Relaxed structures from a DFT study of these cases:
- trimethylindium adsorbed on a full inhibitor layer of (dimethylamino)trimethylsilane (bound by SiMe3(NMe2) + H* → SiC3H9* + C2H7N; 2.5 per nm²) on amorphous HfO2 with 6.7 OH per nm²
- the reaction O-H* + InMe3 → O-InMe2* + CH4 (InMe3 = trimethylindium) at a full inhibitor layer of (dimethylamino)trimethylsilane (bound by SiMe3(NMe2) + H* → SiC3H9* + C2H7N; 2.5 per nm²) on amorphous HfO2 with 6.7 OH per nm²
- the reaction O-[C3H9Si]* + InMe3 → O-InMe2* + [C3H9Si]Me (InMe3 = trimethylindium) at a full inhibitor layer of (dimethylamino)trimethylsilane (bound by SiMe3(NMe2) + H* → SiC3H9* + C2H7N; 2.5 per nm²) on amorphous HfO2 with 6.7 OH per nm²
- trimethylindium adsorbed on a full inhibitor layer of (dimethylamino)trimethylsilane (bound by SiMe3(NMe2) + H* → SiC3H9* + C2H7N; 2.5 per nm²), less one molecule per cell, on amorphous HfO2 with 6.7 OH per nm²
- the reaction O-H* + InMe3 → O-InMe2* + CH4 (InMe3 = trimethylindium) at a full inhibitor layer of (dimethylamino)trimethylsilane (bound by SiMe3(NMe2) + H* → SiC3H9* + C2H7N; 2.5 per nm²), less one molecule per cell, on amorphous HfO2 with 6.7 OH per nm²
- the reaction O-[C3H9Si]* + InMe3 → O-InMe2* + [C3H9Si]Me (InMe3 = trimethylindium) at a full inhibitor layer of (dimethylamino)trimethylsilane (bound by SiMe3(NMe2) + H* → SiC3H9* + C2H7N; 2.5 per nm²), less one molecule per cell, on amorphous HfO2 with 6.7 OH per nm²

They can include metastable forms and reference structures, such as a clean host or a free molecule. Learned potentials proposed many of the starting structures, and made any amorphous part.

A slab (C8H35Hf28InO63Si2), relaxed in r2SCAN+rVV10 with the first 49 atoms held:
137
Lattice="11.0452 0 0 -0.3012 10.8186 0 0 0 30" pbc="T T F"
H 3.936 6.808 6
O 4.147 7.473 6.655
H 0.503 1.544 7.021
H 2.618 3.776 7.005
O 1.034 0.885 7.479
O 1.971 3.436 7.627
H 6.892 8.544 7.691
O 1.544 9.102 7.87
O 9.528 8.735 8.066
Hf 3.057 7.979 8.209
H 4.377 10.627 8.22
O 2.018 6.307 8.3
O 4.565 9.685 8.312
O 6.901 8.257 8.61
Hf -0.088 9.996 8.559
O 10.165 4.413 8.75
Hf 2.333 1.742 8.914
O 4.261 1.958 8.916
Hf 1.026 4.792 8.981
H 6.879 6.044 8.958
O 9.872 0.572 9.287
O 6.962 5.309 9.578
O 7.571 2.533 9.751
Hf 8.725 8.243 9.782
O 1.72 0.124 9.932
Hf 5.617 9.168 10.042
O 1.548 3.061 10.13
Hf 8.717 4.309 10.109
O 3.958 7.954 10.117
Hf 5.618 2.347 10.356
O 9.403 6.454 10.389
O 10.53 9.066 10.431
O 5.564 0.263 10.567
Hf 8.797 1.012 10.78
O 7.66 9.826 10.836
O 0.983 5.385 10.872
O 5.046 4.194 10.951
O 6.887 7.56 10.973
O 9.74 2.813 11.216
Hf 6.206 5.764 11.69
O 1.466 8.172 11.661
Hf 0.733 10.249 11.7
Hf -0.152 6.857 11.828
Hf 0.517 3.438 11.92
O 7.726 4.499 11.956
O 4.279 2.079 12.061
O 6.846 1.814 12.203
Hf 3.387 7.977 12.179
O 5.192 9.052 12.168
O 9.95 0.157 12.267
O 0.97 1.472 12.334
O 4.168 6.112 12.333
O 2.792 10.184 12.523
Hf 5.183 0.314 12.618
O 10.308 5.053 12.604
Hf 7.374 8.699 12.741
Hf 4.025 3.998 12.775
O 9.397 8.091 12.792
O 2.085 3.866 13.158
O 6.732 6.883 13.472
O 6.706 10.461 13.483
O 5.767 4.259 13.619
Hf 7.449 3.107 13.652
O 0.448 9.877 13.753
O 0.376 6.913 13.945
Hf 10.774 1.059 13.987
O -0.082 3.157 14.217
O 3.008 8.112 14.228
O 8.851 1.729 14.281
O 4.454 0.142 14.48
Hf 10.218 5.155 14.583
Hf 10.111 8.59 14.734
Hf 2.295 10.122 14.727
O 8.273 4.695 14.808
O 7.943 8.755 14.828
H 5.78 4.873 14.936
O 1.551 1.235 15.039
O 3.222 5.159 15.001
O 6.533 1.834 15.109
Hf 7.882 0.144 15.155
Hf 1.859 3.313 15.158
O 3.893 2.816 15.282
Hf 1.976 6.751 15.345
Hf 7.399 6.686 15.372
O 9.615 10.515 15.397
O 9.441 6.841 15.638
O 0.762 5.061 15.784
O 5.871 5.304 15.863
O 1.079 8.607 15.994
Hf 4.837 1.226 16.13
O 3.004 10.7 16.647
O 6.193 10.645 16.697
Hf 4.192 4.608 16.815
O 6.537 7.721 16.877
H 6.121 9.698 16.942
O 3.034 6.452 17.114
H 10.928 1.895 17.183
O 2.353 3.577 17.244
H 10.153 3.489 17.339
H 5.907 7.229 17.418
O 5.027 2.734 17.607
H 10.216 10.584 17.752
C 10.743 2.733 17.862
H 7.662 4.131 17.904
H 3.161 6.918 17.945
In 1.697 9.575 17.943
H 8.178 5.807 18.149
H 5.461 2.774 18.461
Si 1.298 3.452 18.514
O 4.949 5.352 18.523
H 0.539 5.805 18.584
H 4.177 8.544 18.602
C -0.272 10.165 18.586
H 10.124 2.344 18.675
C 7.796 4.914 18.656
H 10.271 9.255 18.925
C 3.265 8.707 19.179
H 2.411 1.379 19.269
H 8.58 4.587 19.345
C 0.982 5.111 19.302
H 0.06 0.055 19.412
Si 6.201 5.293 19.57
H 1.91 5.547 19.681
H 6.566 7.732 19.749
H 2.992 7.795 19.714
C 2.11 2.313 19.751
H 3.492 9.46 19.938
H 0.295 5.011 20.147
H 3.014 2.78 20.15
H 5.897 2.928 20.435
C 6.378 6.923 20.459
H 1.457 2.068 20.592
C 5.892 3.945 20.841
H 5.478 7.175 21.023
H 7.219 6.895 21.158
H 4.927 4.093 21.333
H 6.663 3.969 21.616

A slab (C6H30Hf28O63Si2), relaxed in r2SCAN+rVV10 with the first 49 atoms held:
129
Lattice="11.0452 0 0 -0.3012 10.8186 0 0 0 30" pbc="T T F"
H 3.936 6.808 6
O 4.147 7.473 6.655
H 0.503 1.544 7.021
H 2.618 3.776 7.005
O 1.034 0.885 7.479
O 1.971 3.436 7.627
H 6.892 8.544 7.691
O 1.544 9.102 7.87
O 9.528 8.735 8.066
Hf 3.057 7.979 8.209
H 4.377 10.627 8.22
O 2.018 6.307 8.3
O 4.565 9.685 8.312
O 6.901 8.257 8.61
Hf -0.088 9.996 8.559
O 10.165 4.413 8.75
Hf 2.333 1.742 8.914
O 4.261 1.958 8.916
Hf 1.026 4.792 8.981
H 6.879 6.044 8.958
O 9.872 0.572 9.287
O 6.962 5.309 9.578
O 7.571 2.533 9.751
Hf 8.725 8.243 9.782
O 1.72 0.124 9.932
Hf 5.617 9.168 10.042
O 1.548 3.061 10.13
Hf 8.717 4.309 10.109
O 3.958 7.954 10.117
Hf 5.618 2.347 10.356
O 9.403 6.454 10.389
O 10.53 9.066 10.431
O 5.564 0.263 10.567
Hf 8.797 1.012 10.78
O 7.66 9.826 10.836
O 0.983 5.385 10.872
O 5.046 4.194 10.951
O 6.887 7.56 10.973
O 9.74 2.813 11.216
Hf 6.206 5.764 11.69
O 1.466 8.172 11.661
Hf 0.733 10.249 11.7
Hf -0.152 6.857 11.828
Hf 0.517 3.438 11.92
O 7.726 4.499 11.956
O 4.279 2.079 12.061
O 6.846 1.814 12.203
Hf 3.387 7.977 12.179
O 5.192 9.052 12.168
O 9.967 0.177 12.261
O 0.996 1.492 12.35
O 4.181 6.122 12.35
Hf 5.16 0.298 12.631
O 10.289 5.043 12.598
O 2.787 10.188 12.551
Hf 7.385 8.702 12.741
Hf 4.046 3.955 12.824
O 9.407 8.104 12.79
O 2.077 3.994 13.154
O 6.752 6.895 13.472
O 6.705 10.469 13.478
Hf 7.489 3.15 13.592
O 5.809 4.311 13.62
O 0.446 9.913 13.731
O 0.378 6.884 13.919
Hf 10.788 1.071 13.994
O -0.056 3.163 14.213
O 3.001 8.109 14.238
O 8.863 1.747 14.277
O 4.471 0.055 14.532
Hf 10.23 5.162 14.582
Hf 10.146 8.613 14.748
O 8.288 4.709 14.826
O 7.942 8.776 14.837
Hf 2.249 10.084 14.756
O 3.877 2.794 14.887
O 6.544 1.894 15.037
H 5.788 4.892 14.978
Hf 7.899 0.152 15.139
O 1.561 1.233 15.08
Hf 1.875 3.343 15.116
O 3.219 5.224 15.13
Hf 7.434 6.71 15.372
Hf 1.907 6.82 15.368
O 9.62 10.534 15.397
O 9.468 6.852 15.625
O 0.758 5.049 15.813
O 5.876 5.347 15.897
O 0.99 8.637 15.866
Hf 4.864 1.42 15.96
O 3.095 10.764 16.696
O 6.212 10.812 16.696
Hf 4.181 4.843 16.908
O 6.669 7.696 16.951
H 6.08 9.902 17.012
H 10.478 2.835 17.23
O 2.517 3.49 17.18
O 2.949 6.615 17.185
H 2.768 0.048 17.416
H 0.287 1.303 17.448
O 5.096 2.93 17.456
H 6.108 7.179 17.54
C 0.037 2.25 17.932
H 5.927 3.047 17.925
H 2.991 7.165 17.97
Si 1.545 3.199 18.5
H 0.454 5.412 18.555
O 4.901 5.513 18.639
H 10.444 2.028 18.792
H 4.424 8.519 19.143
H 2.811 1.215 19.343
C 1.025 4.814 19.269
H 7.319 7.316 19.507
H 1.891 5.402 19.583
C 2.535 2.201 19.726
H 3.464 2.722 19.971
H 3.07 7.752 20.003
C 4.153 7.913 20.014
Si 5.115 6.3 20.056
H 0.404 4.643 20.153
H 7.515 5.747 20.291
C 6.928 6.669 20.297
H 1.978 2.05 20.654
H 4.366 8.518 20.9
H 7.102 7.165 21.255
H 3.438 5.012 21.376
H 5.044 4.297 21.513
C 4.501 5.244 21.47
H 4.646 5.751 22.427

A slab (C9H39Hf28InO63Si2), relaxed in r2SCAN+rVV10 with the first 49 atoms held:
142
Lattice="11.0452 0 0 -0.3012 10.8186 0 0 0 30" pbc="T T F"
H 3.936 6.808 6
O 4.147 7.473 6.655
H 0.503 1.544 7.021
H 2.618 3.776 7.005
O 1.034 0.885 7.479
O 1.971 3.436 7.627
H 6.892 8.544 7.691
O 1.544 9.102 7.87
O 9.528 8.735 8.066
Hf 3.057 7.979 8.209
H 4.377 10.627 8.22
O 2.018 6.307 8.3
O 4.565 9.685 8.312
O 6.901 8.257 8.61
Hf -0.088 9.996 8.559
O 10.165 4.413 8.75
Hf 2.333 1.742 8.914
O 4.261 1.958 8.916
Hf 1.026 4.792 8.981
H 6.879 6.044 8.958
O 9.872 0.572 9.287
O 6.962 5.309 9.578
O 7.571 2.533 9.751
Hf 8.725 8.243 9.782
O 1.72 0.124 9.932
Hf 5.617 9.168 10.042
O 1.548 3.061 10.13
Hf 8.717 4.309 10.109
O 3.958 7.954 10.117
Hf 5.618 2.347 10.356
O 9.403 6.454 10.389
O 10.53 9.066 10.431
O 5.564 0.263 10.567
Hf 8.797 1.012 10.78
O 7.66 9.826 10.836
O 0.983 5.385 10.872
O 5.046 4.194 10.951
O 6.887 7.56 10.973
O 9.74 2.813 11.216
Hf 6.206 5.764 11.69
O 1.466 8.172 11.661
Hf 0.733 10.249 11.7
Hf -0.152 6.857 11.828
Hf 0.517 3.438 11.92
O 7.726 4.499 11.956
O 4.279 2.079 12.061
O 6.846 1.814 12.203
Hf 3.387 7.977 12.179
O 5.192 9.052 12.168
O 9.963 0.179 12.264
O 0.993 1.49 12.346
O 4.18 6.125 12.346
Hf 5.162 0.3 12.625
O 10.293 5.044 12.607
O 2.788 10.19 12.556
Hf 7.384 8.699 12.749
Hf 4.042 3.957 12.819
O 9.408 8.106 12.798
O 2.072 3.986 13.15
O 6.755 6.897 13.475
O 6.699 10.471 13.49
Hf 7.496 3.154 13.584
O 5.817 4.316 13.591
O 0.443 9.917 13.73
O 0.387 6.879 13.926
Hf 10.787 1.073 13.994
O -0.052 3.16 14.217
O 3.002 8.12 14.243
O 8.857 1.744 14.278
O 4.474 0.085 14.533
Hf 10.244 5.156 14.595
Hf 2.246 10.086 14.75
O 3.892 2.807 14.838
O 8.301 4.702 14.823
Hf 10.148 8.617 14.755
H 5.786 4.912 14.904
O 7.938 8.776 14.854
O 1.572 1.241 15.066
O 6.543 1.923 15.065
Hf 1.89 3.347 15.109
O 3.21 5.253 15.09
Hf 7.892 0.156 15.15
Hf 7.449 6.712 15.391
Hf 1.907 6.825 15.373
O 9.615 10.538 15.399
O 9.486 6.851 15.628
O 0.774 5.024 15.836
O 5.885 5.351 15.832
O 0.988 8.657 15.862
Hf 4.829 1.436 15.954
O 6.489 0.013 16.696
O 3.093 10.777 16.684
Hf 4.206 4.902 16.887
H 6.271 3.203 16.972
O 6.715 7.602 17.02
H 6.034 9.94 17.048
H 10.617 2.793 17.225
O 2.673 3.397 17.174
O 2.918 6.615 17.194
H 0.386 1.231 17.407
O 5.41 3.035 17.391
H 8.253 4.165 17.388
H 2.507 10.789 17.444
H 6.14 7.085 17.608
C 0.166 2.176 17.908
H 3.021 7.117 18.006
H 8.447 5.679 18.287
C 8.261 4.607 18.388
Si 1.703 3.062 18.496
O 4.955 5.612 18.532
H 4.605 8.591 18.533
H 0.711 5.309 18.678
H 10.571 1.96 18.769
H 9.077 4.165 18.958
H 4.824 10.197 19.223
H 2.793 0.941 19.278
In 6.353 4.334 19.362
C 1.254 4.647 19.356
C 4.375 9.215 19.402
H 3.29 9.356 19.443
C 2.676 1.962 19.648
H 2.143 5.175 19.711
H 3.679 2.364 19.809
H 6.865 7.26 19.84
H 0.62 4.448 20.225
H 2.191 1.896 20.626
H 3.969 6.247 20.636
H 7.46 8.721 20.605
C 6.782 7.874 20.74
Si 5.013 8.442 20.988
H 5.696 2.398 21.177
C 5.674 3.487 21.217
H 4.66 3.821 21.431
C 3.932 6.984 21.442
H 2.892 7.287 21.586
H 7.143 7.295 21.595
H 6.333 3.814 22.023
H 5.598 10.577 22.131
H 4.267 6.502 22.364
C 4.951 9.725 22.354
H 3.937 10.109 22.489
H 5.275 9.306 23.309

A slab (C5H27Hf28InO63Si), relaxed in r2SCAN+rVV10 with the first 49 atoms held:
125
Lattice="11.0452 0 0 -0.3012 10.8186 0 0 0 30" pbc="T T F"
H 3.936 6.808 6
O 4.147 7.473 6.655
H 0.503 1.544 7.021
H 2.618 3.776 7.005
O 1.034 0.885 7.479
O 1.971 3.436 7.627
H 6.892 8.544 7.691
O 1.544 9.102 7.87
O 9.528 8.735 8.066
Hf 3.057 7.979 8.209
H 4.377 10.627 8.22
O 2.018 6.307 8.3
O 4.565 9.685 8.312
O 6.901 8.257 8.61
Hf -0.088 9.996 8.559
O 10.165 4.413 8.75
Hf 2.333 1.742 8.914
O 4.261 1.958 8.916
Hf 1.026 4.792 8.981
H 6.879 6.044 8.958
O 9.872 0.572 9.287
O 6.962 5.309 9.578
O 7.571 2.533 9.751
Hf 8.725 8.243 9.782
O 1.72 0.124 9.932
Hf 5.617 9.168 10.042
O 1.548 3.061 10.13
Hf 8.717 4.309 10.109
O 3.958 7.954 10.117
Hf 5.618 2.347 10.356
O 9.403 6.454 10.389
O 10.53 9.066 10.431
O 5.564 0.263 10.567
Hf 8.797 1.012 10.78
O 7.66 9.826 10.836
O 0.983 5.385 10.872
O 5.046 4.194 10.951
O 6.887 7.56 10.973
O 9.74 2.813 11.216
Hf 6.206 5.764 11.69
O 1.466 8.172 11.661
Hf 0.733 10.249 11.7
Hf -0.152 6.857 11.828
Hf 0.517 3.438 11.92
O 7.726 4.499 11.956
O 4.279 2.079 12.061
O 6.846 1.814 12.203
Hf 3.387 7.977 12.179
O 5.192 9.052 12.168
O 9.965 0.179 12.263
O 0.994 1.491 12.347
O 4.181 6.125 12.345
Hf 5.159 0.299 12.626
O 10.294 5.043 12.608
O 2.788 10.192 12.556
Hf 7.384 8.7 12.747
Hf 4.044 3.956 12.822
O 9.41 8.106 12.796
O 2.073 3.985 13.147
O 6.757 6.897 13.477
O 6.699 10.471 13.487
Hf 7.496 3.154 13.584
O 5.817 4.318 13.596
O 0.445 9.918 13.728
O 0.386 6.879 13.925
Hf 10.789 1.074 13.995
O -0.049 3.161 14.221
O 3.004 8.118 14.241
O 8.86 1.748 14.277
O 4.478 0.071 14.537
Hf 10.243 5.158 14.597
O 3.891 2.795 14.832
O 8.3 4.702 14.825
Hf 10.148 8.617 14.752
O 7.941 8.78 14.847
Hf 2.244 10.086 14.752
H 5.785 4.917 14.914
Hf 7.893 0.157 15.147
O 1.573 1.236 15.071
O 6.544 1.921 15.063
Hf 1.892 3.352 15.109
O 3.206 5.243 15.088
Hf 7.445 6.717 15.392
Hf 1.911 6.825 15.371
O 9.618 10.539 15.399
O 9.484 6.854 15.628
O 0.775 5.027 15.838
O 5.884 5.357 15.841
O 0.99 8.656 15.859
Hf 4.828 1.431 15.952
O 6.489 0.003 16.689
O 3.085 10.787 16.699
H 6.276 3.204 16.938
Hf 4.205 4.902 16.897
O 6.702 7.642 16.999
H 6.049 9.921 17.025
H 10.595 2.911 17.239
O 2.678 3.39 17.173
O 2.938 6.628 17.182
H 2.738 0.078 17.399
H 0.313 1.316 17.377
O 5.427 3.033 17.378
H 8.285 4.189 17.434
H 6.14 7.155 17.621
C 0.128 2.258 17.901
H 3.05 7.114 18.001
H 8.347 5.743 18.282
C 8.237 4.665 18.418
Si 1.7 3.076 18.495
O 4.913 5.57 18.568
H 0.805 5.36 18.713
H 10.535 2.038 18.762
H 9.072 4.303 19.018
H 2.627 0.879 19.291
In 6.326 4.279 19.351
C 1.329 4.67 19.378
C 2.626 1.917 19.631
H 3.666 2.23 19.74
H 2.249 5.153 19.72
H 0.699 4.49 20.253
H 2.18 1.922 20.629
H 5.66 2.255 21.058
C 5.676 3.339 21.171
H 4.679 3.687 21.437
H 6.367 3.588 21.976
